DFT results

Hf substituting for Ga, with H added, near the a-Al2O3/a-InGaZnO4 interface, at a depth of 3.8 Å in amorphous InGaZnO4 from interface 1 by DFT (r2SCAN) (remark: one site in one model; this method missed its lab check) => O-H bond length, charge state +2 0.977 Å, ν̃_harm(O-H), charge state +2 3481 1/cm, anharmonic ν(O-H), q = +2 3226 1/cm, O-D stretch frequency in the harmonic approximation, charge state +2 2534 1/cm, anharmonic ν(O-D), q = +2 2400 1/cm
B2H6 on clean Ge(100)-p(2×2) with buckled dimers, molecular adsorption, coverage 0.78 nm⁻² by HSE06-D3//r2SCAN+rVV10 (remark: the same calculation in r2SCAN+rVV10 missed its lab check; at best metastable, as a reacted form is lower in r2SCAN+rVV10) => E_ads (negative for stable adsorption) -0.46 eV
monoclinic HfO2, Va(O)-Si(Hf), charge -1, spin 1/2, on the O site with 3 Hf at a mean 2.08 Å, about C1 symmetry, nucleus: O with 3 Hf at 2.04 to 2.14 Å, 2.88 Å from the atom with the most spin by DD-PBE0 on HSE06 geometries => ¹⁷O isotropic hyperfine coupling constant -15.7 MHz, ¹⁷O axial hyperfine parameter b with A∥ = a + 2b -1.53 MHz, ¹⁷O nuclear quadrupole coupling e²Qq/h -0.86 MHz, spin-up minus spin-down electron count in the atom's Voronoi cell 0.023 electrons
amorphous multicomponent oxide with In, Ga and Zn cations in a mole ratio of 2:1:2, O atom (of a hydroxyl; neighbours Zn at 2.03 Å (which has 5 O), Zn at 2.10 Å (4 O), In at 2.23 Å (5 O); H at 0.976 Å; 0.98 Å from the defect) at interstitial H (charge +1; as a hydroxyl; nearest metals Zn at 2.5 Å, Zn at 2.6 Å, In at 2.8 Å, Zn at 2.9 Å and Zn at 3.0 Å), 1 eV line broadening, absolute energy scale set by the measured peak of ZnO by r2SCAN with half a core hole (remark: such values missed their lab check; a learned potential made the glass) => photon energy at which the O K-edge absorption cross section first reaches 0.25 Mb 533.98 eV, centroid energy of the O K-edge absorption spectrum between 528 and 548 eV 539.75 eV, X-ray absorption peak energy Ep (O K edge, 1st of 2 peaks) 539.3 eV, photon energy of O K-edge absorption peak 2 of 2 544.0 eV
a-In-Ga-O (cation ratio In:Ga = 1:1), H atom (neighbours Ga at 1.69 Å (which has 4 O), In at 2.05 Å (5 O); nearest O at 2.56 and 2.75 Å) at an O vacancy holding one H (charge +1; as H on metal; the missing O was bonded to 3 In and 1 Ga; nearest metals Ga at 1.8 Å, In at 2.3 Å, In at 2.4 Å, Ga at 3.2 Å and In at 3.3 Å) by HSE06 on r2SCAN geometries (remark: such values missed their lab check, which had only other elements; a learned potential made the glass) => ²H quadrupole coupling constant C_Q 0.060 MHz, asymmetry parameter η of the electric field gradient tensor 0.23
clean Cu(111) surface, tetrakis(ethylmethylamido)hafnium adsorbed on a full inhibitor layer of butanethiol (bound by BuSH → C4H9S* + ½ H2; 6.1 per nm²), 1.48 nm² slab cell, gas phase at 10 Pa by transition-state theory on optB88-vdW//r2SCAN+rVV10 (remark: not checked against measurements; with estimated vibrations) => log10(θ) at adsorption-desorption equilibrium for the intact molecule, 250 °C, reactions ignored -9.4
pristine C54-TiSi2(001), reaction HfCl4 → HfCl3* + Cl* at a full inhibitor layer of butanethiol (bound by BuSH → C4H9S* + H*; 5.1 per nm²), 1.57 nm² slab cell, gas phase at 10 Pa by transition-state theory on optB88-vdW//r2SCAN+rVV10 (remark: not checked against measurements; an unconfirmed saddle; the inhibitors move aside, over an unknown barrier; the slab has a lower form; with estimated vibrations) => log10 of the forward rate constant from the adsorbed state (s⁻¹) at 250 °C -13.2
the gas-phase ion-pair formation e⁻ + B(O)H → BO⁻ + H⁺ + e⁻ by r2SCAN-D4//ωB97X-D3(BJ) (remark: not checked against measurements) => thermochemical threshold at 0 K 15.86 eV
gas-phase reaction AlH2(tBu) → AlH2 + tBu by a collision-limit estimate on ωB97M-V//PBE0-D3(BJ) (remark: not checked against measurements) => log10 of the upper limit to the high-pressure-limit rate constant (s⁻¹) at 200 °C -13.7, log10 of the upper limit to the high-pressure-limit rate constant (s⁻¹) at 300 °C -8.1, log10 of the upper limit to the high-pressure-limit rate constant (s⁻¹) at 400 °C -4.2
unsupported 8-cation-layer (101) slab cleaved from ferroelectric o-ZrO2 (Pca21), P along c, 1 F⁻ added to the P+ surface and 1 H⁺ to the P− surface per 37 Å² by LDA on r2SCAN+rVV10 geometries (remark: not checked against measurements; sensitive to the arrangement of H) => vacuum level step across the film (positive-polarization side minus negative-polarization side) 0.62 eV
cluster of 4 Pt atoms on pristine, unpassivated wurtzite ZnO(10-10), unreacted on the surface by DFT (PBEsol) (remark: the same calculation in r2SCAN+rVV10 missed its lab check; rests on an intact structure that is metastable against reacting with the surface; the flat form isn't level) => energy of the heaped or upright form less the flat-lying form -0.03 eV
Al1 Sb1 in F-43m, No. 216, (110) APB, offset in-plane from the ideal structure, free-electron density ne = 2×10²⁰/cm³ by PBEsol on r2SCAN geometries (remark: not checked against measurements) => fault energy per unit area 388 mJ/m²